First-principles data

Q: What does r2SCAN meta-GGA give for TlPr7V4O16(AsO4)4 [I-42m, No. 121] (remark: 4f moments left out)?
A: The magnetic moment is 0.00 μB/atom.

Q: What does HSE06+D3 give for MgSnAs2 [P-4m2, No. 115]?
A: The V/N is 26.3 A^3/atom.

Q: What does r2SCAN meta-GGA give for ScTaMnFeSi2 [Pmc21, No. 26]?
A: The maximum local magnetic moment is 2.93 μ_B, the μ_0M is 0.62 T, the magnitude of the spin polarization at the Fermi level is 42 % and the E(lowest non-FM order) − E(FM) is 13 meV per magnetic atom.

Task: estimate the r2SCAN meta-GGA result for a (100)-oriented surface of ZrVZn4 [F-43m, No. 216].
Answer: surface energy per unit area 1.76 J m⁻²

Q: What does r2SCAN+rVV10 give for Li3Al3SbAsTe2Br2 [Pmm2]?
A: The theoretical density is 3.71 g cm⁻³, the energy relative to the most stable decomposition products is 28 meV/atom and the cohesion energy is 3.46 eV atom⁻¹.

When LiYF4 (I41/a) is measured, the density is 3.99 g/cm³ (tetragonal, single crystal, undoped).
Task: estimate the r2SCAN meta-GGA result for tetragonal YLF.
Answer: theoretical density 4.00 g cm⁻³, energy relative to the most stable decomposition products -10 meV/atom and cohesion energy 5.59 eV atom⁻¹

Q: What does BEEF-vdW, on RPBE's structures give for a (111)-oriented surface of PtSi2 [P21/c, No. 14] (slab: large)?
A: The BEEF-vdW hydrogen adsorption energy E_ads is -0.51 eV, the BEEF-vdW adsorption energy of CO is -0.68 eV and the difference in adsorption energies (H minus CO) at the BEEF-vdW level is 0.17 eV.

Q: What does HSE06 hybrid DFT give for Ba6Ca2ZnSe3O18 [P-3m1, No. 164]?
A: The computed E_g (with SOC) is 2.57 eV, the theoretical density is 6.20 g cm⁻³ and the energy relative to the most stable decomposition products is 47 meV/atom.

Task: estimate the r2SCAN meta-GGA result for Na3MgAlSnO6 [C2, No. 5].
Answer: modulus of elasticity in shear 83 GPa and Young's modulus E 203 GPa

Q: What does r2SCAN meta-GGA give for KCu3WS4 [P2]?
A: The E_form is -0.48 eV atom⁻¹.

Measurements on PrN (rock salt, Fm-3m) find a formation enthalpy of -327 kJ/mol.
Q: What does r2SCAN meta-GGA give for rocksalt praseodymium nitride (NM calculation)?
A: The E_form is -1.50 eV atom⁻¹.

Task: estimate the r2SCAN meta-GGA result for the (001) surface of Li7AlNb2O10 [P-1].
Answer: surface energy per unit area 0.78 J m⁻²